Calculated properties

Task: estimate the r2SCAN result for HfNb2C2 (Immm).
Answer: atomic volume 13.9 Å^3/atom

Q: What does r2SCAN give for Zr3Bi (I-4)?
A: The atomic volume is 24.1 Å^3/atom.

Task: estimate the r2SCAN+rVV10 result for NaLiBi (Pmmn).
Answer: atomic volume 24.5 Å^3/atom

Task: estimate the r2SCAN result for Mg4Ga8BO16 (P1) (no spin).
Answer: atomic volume 10.6 Å^3/atom

Task: estimate the HSE06 result for ZnGa2GeN4 (P1).
Answer: atomic volume 11.4 Å^3/atom

Q: What does r2SCAN+rVV10 give for Ga4PbSb2Te (I-42m)?
A: The atomic volume is 29.6 Å^3/atom.

Q: What does r2SCAN give for Ga3O3N (R-3m)?
A: The atomic volume is 10.2 Å^3/atom.

Q: What does r2SCANh give for Mg8Hg4Zn3BeS16 (I-4m2)?
A: The atomic volume is 22.1 Å^3/atom.

Task: estimate the HSE06+D3 result for In2BiAs (I-42d).
Answer: atomic volume 31.5 Å^3/atom

Task: estimate the r2SCAN result for ReBe8Sn3Si4P16 (I-4).
Answer: atomic volume 18.0 Å^3/atom

Q: What does r2SCAN+U give for strontium nickelate (P6_322)?
A: The atomic volume is 13.7 Å^3/atom.

Task: estimate the HSE06 result for Pb7Ni8GaI8O48 (P1).
Answer: atomic volume 13.2 Å^3/atom